Calculated properties

When ordered Ba₁.₅Sr₁.₅AsN(213̄0) in P6₃/mmc, hexagonal is calculated with r²SCAN+rVV10 (remark: may be polar), the E_surf is 0.74 J/m2. We ran r²SCAN, for the best-conducting or the mean polarisation on the zirconium cobalt silicide ZrCoSi in Pnma, orthorhombic (remark: above a zero of ε1 at 0.25 eV that is too damped to count) and found that its lowest plasmon energy for the most conductive or the average polarisation is 18.79 eV. We ran r2SCAN on the scandium oxide Sc₅O₆ in C2/m, monoclinic and found that its formation energy per atom is -3.42 eV/atom. We ran r2SCAN on intermetallic Sr₃MgZn₃ in Cmcm, orthorhombic and found that its magnetic moment is 0.05 μ_B/atom.